Computed values

O at the asymmetric 33.6° grain boundary (-2 -13 5)/(-3 -3 2) (Σ33) in bcc Mo, lowest arrangement found, 1.43 solute atoms per nm² | LAK + Landauer transport (remark: the same calculation in r2SCAN missed its lab check on pure metals' clean boundaries) | added area-specific resistance vs. the undoped boundary: 0.104 fΩ m² | resistance-area product: 0.990 fΩ m² | average probability that an electron coming from the (2̄ 1̄3 5) grain is reflected: 54.0 % | average probability that an electron coming from the (3̄ 3̄ 2) grain is reflected: 53.5 % | G/A (Landauer): 0.5426 ×10¹⁵ S/m²
interstitial C at the asymmetric 70° grain boundary (10 -6 -4 1)/(8 -6 -2 -9) in hcp Ru, site ranked 29 of 94 from the most stable by a learned potential, 0.99 solute atoms per nm² | PBEsol + Landauer transport (remark: the same calculation in r2SCAN missed its lab check on pure metals' clean boundaries) | added area-specific resistance vs. the undoped boundary: 0.093 fΩ m² | resistance-area product: 0.856 fΩ m² | average probability that an electron coming from the (10 6̄ 4̄ 1) grain is reflected: 54.6 % | average probability that an electron coming from the (8 6̄ 2̄ 9̄) grain is reflected: 60.1 % | G/A (Landauer): 0.6700 ×10¹⁵ S/m²
Ta at the Σ11 (113)[11̄0] symmetric tilt grain boundary in fcc Cu, on Cu sites, solute coverage 4.72 atoms/nm² | r2SCAN + Landauer transport (remark: this method missed its lab check on pure metals' clean boundaries; may not be converged) | added area-specific resistance vs. the undoped boundary: 0.85 fΩ m² | resistance-area product: 0.915 fΩ m² | mean probability of electron backscattering at the interface: 51.0 % | G/A (Landauer): 0.5568 ×10¹⁵ S/m²